Simulation summary

| formula | space group | case | functional | remark | defect formation energy [eV] |
|---|---|---|---|---|---|
| silica | #1 | neutral vacancy on the Si sublattice (site 3 of 4), silicon-rich, 24 atoms/cell | PBEsol | - | 14.4 |
| InGa2AlO6 | #146 | neutral In-on-Ga antisite defect (site 2 of 2), 40-atom supercell, referenced to the pure elements | PET-OMat-S (machine-learned potential) | - | 1.0 |
| calcite-type iron borate | - | neutral H interstitial defect, 40-atom supercell, referenced to the pure elements | PBE | - | 0.0 |
| NaMgBO3 | #15 | neutral Mg-on-Na antisite defect, 36-atom supercell, referenced to the pure elements | r2SCAN | - | 2.8 |
| In2Ga2AlP5 | #8 | neutral In-on-Ga antisite defect (site 1 of 2), 30-atom supercell, referenced to the pure elements | SevenNet-0 (machine-learned potential) | - | 0.4 |
| Na2Li2TeSe | R3m | neutral Na vacancy (next to 6 Li, 3 Se and 1 Te), 24-atom cell, from the pure elements | PBEsol | - | 2.5 |
| Hf3ZrO8 | #111 | neutral vacancy on the Zr sublattice, 48-atom supercell, referenced to the pure elements | revPBE | doubtful: it includes the strain energy of another functional's geometry | 13.0 |
| Sc2InN3 | #164 | neutral Sc-on-In antisite defect, 36-atom supercell, referenced to the pure elements | optB88-vdW | doubtful: it includes the strain energy of another functional's geometry | -4.5 |
| W3MoGeSi7 | #25 | neutral Ge-on-W antisite defect (next to 1 Ge and 9 Si), 24-atom supercell, referenced to the pure elements | PET-OMat-S (machine-learned potential) | - | 4.8 |
| WVSe4 | #187 | neutral vacancy on the W sublattice, 24-atom supercell, referenced to the pure elements | SevenNet-l3i5 (machine-learned potential) | doubtful: it includes the strain energy of another functional's geometry | 2.9 |
| TaNbAsP | #44 | neutral vacancy on the Nb sublattice, 36-atom supercell, referenced to the pure elements | MACE-MPA-0 (machine-learned potential) | - | 2.6 |
| θ-aluminum oxide | - | neutral interstitial O, aluminum-rich, 30 atoms/cell | PBEsol | - | 7.2 |
| SiGe7 | #160 | neutral vacancy on the Ge sublattice (site 1 of 3), +1.6% biaxial (111) strain, 32-atom supercell, Si-rich conditions | SevenNet-l3i5 (machine-learned potential) | - | 1.7 |
| wurtzite AlN | P63mc | neutral Al-on-N antisite, 36-atom cell, Al-rich | PBE | - | 8.6 |
| In3NPAs | #156 | neutral vacancy on the P sublattice, 24-atom supercell, referenced to the pure elements | PBEsol | - | 1.6 |
| Ge3Si3N8 | P-6 | neutral N interstitial, 28-atom cell, from the pure elements | PBE+D3(BJ) | doubtful: it includes the strain energy of another functional's geometry | 4.7 |
| Sn3Si8Ge | #157 | neutral Ge-on-Si antisite defect (next to 1 Ge, 2 Si and 1 Sn), 36-atom supercell, referenced to the pure elements | PET-MAD-S 1.6 (machine-learned potential) | - | -0.1 |
| SnPt2Te6 | #164 | neutral Pt-on-Te antisite defect (site 2 of 3), 36-atom supercell, referenced to the pure elements | PET-MAD-S 1.6 (machine-learned potential) | - | 1.0 |
| WMoO6 | #99 | neutral vacancy on the O sublattice (next to 1 Mo), 32-atom supercell, referenced to the pure elements | PBEsol | - | 2.9 |
| MgAl3B8 | #47 | neutral vacancy on the B sublattice (site 3 of 3), 48-atom supercell, referenced to the pure elements | PBEsol | - | 3.0 |
| InGaPAs | P1 | neutral As-on-In antisite (next to 3 As and 1 P), 24-atom cell, from the pure elements | r2SCAN+D3(BJ) | doubtful: it includes the strain energy of another functional's geometry | 2.1 |
| TiTaNbC3 | #156 | neutral N interstitial defect, 24-atom supercell, referenced to the pure elements | PBEsol | - | 3.6 |
| TiPtGe | #119 | neutral vacancy on the Ge sublattice, biaxially strained by +0.8% in the (001) plane (ordered-cell indices), supercell of 24 atoms, chemical potentials of the pure elements | SevenNet-l3i5+D3(BJ) (machine-learned potential) | - | 2.8 |
| normal spinel magnesium gallate | - | neutral Mg-on-Ga antisite defect, 28-atom supercell, referenced to the pure elements | MACE-MPA-0 (machine-learned potential) | - | -0.4 |